compound	space group	system	functional	result
α-germanium telluride	-	(0001) plane strained biaxially by -2.4%	MACE-MPA-0 (machine-learned potential)	ΔE vs. the undeformed cell 6.746 meV/atom; direction-averaged in-plane stress σ_ip (positive for tension) -1.535 GPa
orthorhombic NbVTaCN2	Amm2, no. 38	(010) plane strained biaxially by -3%	PET-OMat-S (machine-learned potential)	ΔE vs. the undeformed cell 33.67 meV/atom; direction-averaged in-plane stress σ_ip (positive for tension) -16.78 GPa
tetragonal GeY2S4	I-4m2, no. 119	uniaxially strained by +2.25% along [001], zero transverse strain	MACE-MPA-0 (machine-learned potential)	ΔE vs. the undeformed cell 4.418 meV/atom; stress along the uniaxial loading direction (positive for tension) 2.506 GPa
3C-silicon carbide	-	(001) plane strained biaxially by -1%	PET-MAD-S 1.6 (machine-learned potential)	ΔE vs. the undeformed cell 2.579 meV/atom; direction-averaged in-plane stress σ_ip (positive for tension) -4.049 GPa
rhombohedral InSbSe2Te	R3m, no. 160	(0001) plane strained biaxially by -1%	PBEsol+D3(BJ)	ΔE vs. the undeformed cell 1.495 meV/atom; direction-averaged in-plane stress σ_ip (positive for tension) -0.857 GPa
tetragonal NbZr2AlO8	I-4, no. 82	uniaxial [001] strain of -2%	r2SCAN meta-GGA	ΔE vs. the undeformed cell 4.326 meV/atom; stress along the uniaxial loading direction (positive for tension) -6.304 GPa
rhombohedral ZnCdLi2F6	R3, no. 146	uniaxially strained by +2.4% along [11-20], zero transverse strain	SevenNet-0 (machine-learned potential)	ΔE vs. the undeformed cell 2.028 meV/atom; stress along the uniaxial loading direction (positive for tension) 2.236 GPa
trigonal Al3PAs2	P3m1, no. 156	(11-20) plane strained biaxially by +1%	PET-MAD-S 1.6 (machine-learned potential)	ΔE vs. the undeformed cell 2.167 meV/atom; direction-averaged in-plane stress σ_ip (positive for tension) 1.526 GPa
monoclinic SnGeSi2O8	C2, no. 5	(010) plane strained biaxially by -1%	r2SCAN meta-GGA	ΔE vs. the undeformed cell 0.651 meV/atom; direction-averaged in-plane stress σ_ip (positive for tension) -0.374 GPa
trigonal Ti5TaC4Si2	P-3m1, no. 164	[1-100]–[11-20] shear strain: +4.5%	PET-OMat-S (machine-learned potential)	ΔE vs. the undeformed cell 9.134 meV/atom; stress in shear 5.292 GPa
monoclinic ordered Sn0.25Ge0.75O2	P2, no. 3	uniaxial [001] strain of +1%	DFT (PBEsol)	ΔE vs. the undeformed cell 0.857 meV/atom; stress along the uniaxial loading direction (positive for tension) 2.983 GPa
zinc-blende AlAs	F-43m	+0.75% biaxial strain in the (001) plane	PBEsol+D3	ΔE vs. the undeformed cell 0.830 meV/atom; direction-averaged in-plane stress σ_ip (positive for tension) 0.779 GPa
tetragonal InSc2N3	P4/mmm, no. 123	uniaxial [001] strain of +3%	r2SCAN meta-GGA	ΔE vs. the undeformed cell 8.109 meV/atom; stress along the uniaxial loading direction (positive for tension) 6.979 GPa
monoclinic PtSnS2Se2	Pm, no. 6	uniaxial [010] strain of -2.4%	MACE-MPA-0+D3(BJ) (machine-learned potential)	ΔE vs. the undeformed cell 4.205 meV/atom; stress along the uniaxial loading direction (positive for tension) -2.555 GPa
rhombohedral zirconium germanate (ZrGeO4)	R-3m, no. 166	[1-100]–[0001] shear strain: +1.2%	r2SCAN meta-GGA	ΔE vs. the undeformed cell 0.197 meV/atom; stress in shear 0.189 GPa
hexagonal CoTiSi	P-62m, no. 189	(0001) plane strained biaxially by -0.5%	SevenNet-0 (machine-learned potential)	ΔE vs. the undeformed cell 0.384 meV/atom; direction-averaged in-plane stress σ_ip (positive for tension) -0.966 GPa